Calculated properties

Q: What does DFT-r2SCAN give for TaVSn2 in Imm2?
A: The Ta–neighbour distance averaged over the 10 closest atoms is 2.838 Å.

Q: What does DFT-r2SCAN give for Hf3TaPt8 in Immm?
A: The Ta–neighbour distance averaged over the 10 closest atoms is 2.791 Å.